RPBE run on Cu self-diffusion along the Σ9 (111)/(-1-15)[1-10] asymmetric tilt grain boundary in fcc Cu (remark: the same calculation in r2SCAN missed its lab check) finished: vacancy formation energy of Cu = 0.65 eV, formation energy of the Cu self-interstitial atom (SIA) = 1.03 eV
r2SCAN+rVV10 run on Cu self-diffusion along the coincidence interface of Cu(111) with two sheets of graphene, matched at 12:13 surface cells, rotated by 16.1°, graphene strained by -1.5% and -1.5% (remark: the same calculation in r2SCAN missed its lab check; an idealized interface) finished: vacancy formation energy of Cu = 0.94 eV, formation energy of the Cu self-interstitial atom (SIA) = 0.97 eV
r²SCAN run on Cu self-diffusion along the coincidence interface of Cu(111) with bcc Ta(110), matched at 14:10 surface cells, rotated by 10.2°, Ta strained by 3.1% and -2.7% (remark: this method missed its lab check; an idealized interface) finished: vacancy formation energy of Cu = 0.49 eV, formation energy of the Cu self-interstitial atom (SIA) = 1.82 eV
r²SCAN run on Cu self-diffusion along the coincidence interface of Cu(111) with Ti(0001), matched at 4:3 surface cells, rotated by 30°, Ti strained by -0.6% and -0.6% (remark: this method missed its lab check; an idealized interface; metastable, as the host can rebuild around the defect) finished: vacancy formation energy of Cu = 1.15 eV